Relaxed structures from a DFT study of the step NMe2* → NMe* + CH3* (earlier: NMe2 is adsorbed alone) on bare Mo(110)

They can include metastable forms, forms that only their symmetry keeps from distorting, and reference structures, such as a clean host or a free molecule. Many lattices were held, and may come from another functional. Learned potentials proposed many of the starting structures, and made any amorphous part.

A slab (2 C, 6 H, 64 Mo and 1 N atoms), relaxed in r2SCAN+rVV10 with the first 32 atoms held:
73
Lattice="10.8912 0 0 -3.6304 10.2683 0 0 0 20" pbc="T T F"
Mo 0.908 1.284 4.75
Mo 3.63 1.284 4.75
Mo 6.353 1.284 4.75
Mo 9.076 1.284 4.75
Mo 0 3.851 4.75
Mo 2.723 3.851 4.75
Mo 5.446 3.851 4.75
Mo 8.168 3.851 4.75
Mo -0.908 6.418 4.75
Mo 1.815 6.418 4.75
Mo 4.538 6.418 4.75
Mo 7.261 6.418 4.75
Mo -1.815 8.985 4.75
Mo 0.908 8.985 4.75
Mo 3.63 8.985 4.75
Mo 6.353 8.985 4.75
Mo 0 0 6.973
Mo 2.723 0 6.973
Mo 5.446 0 6.973
Mo 8.168 0 6.973
Mo -0.908 2.567 6.973
Mo 1.815 2.567 6.973
Mo 4.538 2.567 6.973
Mo 7.261 2.567 6.973
Mo -1.815 5.134 6.973
Mo 0.908 5.134 6.973
Mo 3.63 5.134 6.973
Mo 6.353 5.134 6.973
Mo -2.723 7.701 6.973
Mo 0 7.701 6.973
Mo 2.723 7.701 6.973
Mo 5.446 7.701 6.973
Mo 0.887 1.274 9.164
Mo 3.627 1.278 9.22
Mo 6.368 1.291 9.178
Mo 9.073 1.284 9.199
Mo 0.003 3.84 9.211
Mo 2.726 3.845 9.212
Mo 8.169 3.85 9.204
Mo 5.44 3.858 9.213
Mo -0.906 6.401 9.185
Mo 1.82 6.418 9.215
Mo 4.544 6.439 9.169
Mo 7.263 6.42 9.208
Mo -1.808 8.977 9.215
Mo 0.907 8.99 9.206
Mo 3.628 8.995 9.208
Mo 6.353 8.988 9.196
Mo 0.003 0.016 11.314
Mo 2.665 0.029 11.343
Mo -0.878 2.568 11.322
Mo 7.245 2.563 11.319
Mo -1.799 5.142 11.328
Mo 6.36 5.126 11.31
Mo 0.829 5.233 11.345
Mo 2.801 7.626 11.325
Mo 5.432 7.689 11.325
Mo 8.142 7.714 11.311
Mo 4.506 10.262 11.323
Mo 4.59 2.541 11.367
Mo 1.812 2.562 11.385
Mo 3.625 5.138 11.391
Mo 0.043 7.706 11.371
Mo 1.794 10.252 11.368
N 3.196 3.506 12.64
C 0.292 9.41 13.058
H 0.234 8.373 13.477
H 1.248 9.822 13.475
H -0.513 9.97 13.587
C 3.156 3.535 14.102
H 3.057 2.519 14.504
H 4.077 3.974 14.502
H 2.307 4.127 14.46

A slab (2 C, 6 H, 64 Mo and 1 N atoms), relaxed in rev-vdW-DF2 with the first 32 atoms held:
73
Lattice="10.8912 0 0 -3.6304 10.2683 0 0 0 20" pbc="T T F"
Mo 0.908 1.284 4.75
Mo 3.63 1.284 4.75
Mo 6.353 1.284 4.75
Mo 9.076 1.284 4.75
Mo 0 3.851 4.75
Mo 2.723 3.851 4.75
Mo 5.446 3.851 4.75
Mo 8.168 3.851 4.75
Mo -0.908 6.418 4.75
Mo 1.815 6.418 4.75
Mo 4.538 6.418 4.75
Mo 7.261 6.418 4.75
Mo -1.815 8.985 4.75
Mo 0.908 8.985 4.75
Mo 3.63 8.985 4.75
Mo 6.353 8.985 4.75
Mo 0 0 6.973
Mo 2.723 0 6.973
Mo 5.446 0 6.973
Mo 8.168 0 6.973
Mo -0.908 2.567 6.973
Mo 1.815 2.567 6.973
Mo 4.538 2.567 6.973
Mo 7.261 2.567 6.973
Mo -1.815 5.134 6.973
Mo 0.908 5.134 6.973
Mo 3.63 5.134 6.973
Mo 6.353 5.134 6.973
Mo -2.723 7.701 6.973
Mo 0 7.701 6.973
Mo 2.723 7.701 6.973
Mo 5.446 7.701 6.973
Mo 0.887 1.275 9.159
Mo 3.627 1.278 9.216
Mo 6.369 1.29 9.173
Mo 9.073 1.284 9.194
Mo 0.002 3.84 9.206
Mo 2.727 3.845 9.209
Mo 5.439 3.858 9.209
Mo 8.168 3.85 9.199
Mo -0.907 6.401 9.179
Mo 1.819 6.418 9.208
Mo 4.543 6.439 9.163
Mo 7.262 6.419 9.202
Mo -1.807 8.978 9.21
Mo 0.907 8.99 9.198
Mo 3.628 8.995 9.202
Mo 6.353 8.987 9.192
Mo 0.003 0.018 11.308
Mo 2.661 0.033 11.336
Mo -0.878 2.568 11.316
Mo 7.25 2.561 11.315
Mo -1.806 5.145 11.323
Mo 6.357 5.128 11.306
Mo 0.825 5.23 11.332
Mo 2.796 7.626 11.315
Mo 5.432 7.686 11.318
Mo 8.145 7.711 11.303
Mo 4.509 10.261 11.316
Mo 4.598 2.533 11.358
Mo 1.814 2.575 11.38
Mo 3.617 5.129 11.386
Mo 0.039 7.714 11.364
Mo 1.797 10.245 11.36
N 3.225 3.486 12.644
C 0.288 9.417 13.048
H 0.228 8.37 13.471
H 1.253 9.832 13.467
H -0.523 9.983 13.58
C 3.186 3.512 14.11
H 3.078 2.489 14.514
H 4.118 3.947 14.514
H 2.334 4.115 14.472

A slab (2 C, 6 H, 64 Mo and 1 N atoms), relaxed in PBEsol with the first 32 atoms held:
73
Lattice="10.8912 0 0 -3.6304 10.2683 0 0 0 20" pbc="T T F"
Mo 0.908 1.284 4.75
Mo 3.63 1.284 4.75
Mo 6.353 1.284 4.75
Mo 9.076 1.284 4.75
Mo 0 3.851 4.75
Mo 2.723 3.851 4.75
Mo 5.446 3.851 4.75
Mo 8.168 3.851 4.75
Mo -0.908 6.418 4.75
Mo 1.815 6.418 4.75
Mo 4.538 6.418 4.75
Mo 7.261 6.418 4.75
Mo -1.815 8.985 4.75
Mo 0.908 8.985 4.75
Mo 3.63 8.985 4.75
Mo 6.353 8.985 4.75
Mo 0 0 6.973
Mo 2.723 0 6.973
Mo 5.446 0 6.973
Mo 8.168 0 6.973
Mo -0.908 2.567 6.973
Mo 1.815 2.567 6.973
Mo 4.538 2.567 6.973
Mo 7.261 2.567 6.973
Mo -1.815 5.134 6.973
Mo 0.908 5.134 6.973
Mo 3.63 5.134 6.973
Mo 6.353 5.134 6.973
Mo -2.723 7.701 6.973
Mo 0 7.701 6.973
Mo 2.723 7.701 6.973
Mo 5.446 7.701 6.973
Mo 0.886 1.275 9.137
Mo 6.37 1.292 9.149
Mo 4.543 6.439 9.14
Mo 3.628 1.278 9.192
Mo 9.073 1.283 9.171
Mo 0.002 3.838 9.183
Mo 2.727 3.845 9.185
Mo 8.168 3.85 9.177
Mo 5.439 3.86 9.187
Mo -0.908 6.399 9.154
Mo 1.82 6.418 9.186
Mo 7.262 6.419 9.18
Mo -1.808 8.976 9.186
Mo 0.907 8.99 9.171
Mo 3.628 8.995 9.179
Mo 6.354 8.988 9.17
Mo 0.004 0.021 11.256
Mo 2.66 0.032 11.285
Mo 4.592 2.537 11.308
Mo -0.877 2.57 11.261
Mo 1.82 2.579 11.332
Mo 7.248 2.559 11.259
Mo -1.803 5.148 11.269
Mo 3.614 5.125 11.335
Mo 6.36 5.129 11.252
Mo 0.827 5.23 11.279
Mo 2.796 7.624 11.266
Mo 0.043 7.715 11.31
Mo 5.428 7.685 11.264
Mo 8.146 7.711 11.251
Mo 1.796 10.241 11.305
Mo 4.509 10.259 11.263
N 3.227 3.488 12.581
C 0.301 9.406 12.937
H 0.239 8.357 13.371
H 1.264 9.829 13.368
H -0.521 9.975 13.463
C 3.185 3.519 14.039
H 3.052 2.5 14.449
H 4.125 3.935 14.448
H 2.345 4.143 14.398
